Simulation summary

trigonal C4 Si3 Ta1 (No. 156), neutral Ta vacancy (VTa), 32-atom supercell / DFT (LDA) (remark: doubtful) / mean density of states in a window of roughly ±0.4 eV centred on EF: 0.162 states/eV per atom
Heusler VMn2Al (Fm-3m), In substituting for Al, 1 in 8 / DFT-PBE (remark: doubtful) / mean density of states in a window of roughly ±0.4 eV centred on EF: 0.687 states/eV per atom / spin polarization around the Fermi energy: -78.95 % / total spin moment per cell: 15.95 μB / maximum local spin moment: 1.424 μB
Pt3S2Se4 (P3m1), Br substituting for S (site 2 of 2), 1 in 8 / PBE+D3(BJ) / mean density of states in a window of roughly ±0.4 eV centred on EF: 0.267 states/eV per atom
hexagonal HfC (hafnium(IV) carbide) (No. 194), Al incorporated on the Hf sublattice (AlHf), 1-in-16 replacement / DFT-PBE / mean density of states in a window of roughly ±0.4 eV centred on EF: 0.130 states/eV per atom
tetragonal Co1 Cu2 Ni1 (No. 99), Au incorporated on the Cu sublattice (AuCu) (next to 8 Cu and 4 Ni), biaxial ε∥ = -3.6% on (001), doping level 1/18 / DFT-PBEsol / mean density of states in a window of roughly ±0.4 eV centred on EF: 0.795 states/eV per atom / spin polarization around the Fermi energy: -47.49 % / total spin moment per cell: 17.97 μB / maximum local spin moment: 1.521 μB
AgAl (P-6m2), neutral Al-on-Ag antisite, 36-atom cell / DFT-PBEsol / mean density of states in a window of roughly ±0.4 eV centred on EF: 0.305 states/eV per atom
orthorhombic GeC (germanium carbide) (No. 44), neutral Ge vacancy (VGe) (site 2 of 3), 30-atom supercell / DFT-PBE / mean density of states in a window of roughly ±0.4 eV centred on EF: 0.267 states/eV per atom
MgLa6In (P1) / DFT-PBE / mean density of states in a window of roughly ±0.4 eV centred on EF: 1.353 states/eV per atom
monoclinic Se4 Sn1 Ta1 (No. 10), neutral Sn vacancy (VSn), 24-atom supercell / PBE+D3(BJ) / mean density of states in a window of roughly ±0.4 eV centred on EF: 0.380 states/eV per atom
orthorhombic Co1 Ni1 Si2 (No. 26) / r2SCAN+rVV10 / mean density of states in a window of roughly ±0.4 eV centred on EF: 0.301 states/eV per atom
tetragonal V2H (divanadium hydride) (No. 141), N incorporated on the H sublattice (N_{H}), doped with 12.5% nitrogen / DFT-PBEsol / mean density of states in a window of roughly ±0.4 eV centred on EF: 0.619 states/eV per atom
Sn3C2Ge (P3m1), B substituting for C (site 1 of 4), 25% B / DFT (LDA) / mean density of states in a window of roughly ±0.4 eV centred on EF: 0.179 states/eV per atom